Simulation summary

* amorphous InGaZnO4 (cooled at 3 K/ps), O atom (neighbours Zn at 1.85 Å (which has 3 O), In at 2.10 Å (4 O), Ga at 2.14 Å (5 O), In at 2.19 Å (6 O); 2.54 Å from the defect) at an O vacancy with one H 2.8 Å away (charge 0; as H on metal; the missing O was bonded to 1 Ga and 3 Zn; the metals nearest to the vacant site are Zn at 1.9 Å, In at 2.2 Å, Zn at 2.6 Å, Zn at 2.7 Å and Zn at 3.1 Å): HSE06 on r²SCAN geometries (remark: a learned potential made the glass; it may ionize in a larger cell; this form is never the stable one in HSE06) l = 0 component of the spin population in the atom's PAW augmentation sphere 0.006 electrons, p-orbital spin population in the atom's PAW sphere 0.042 electrons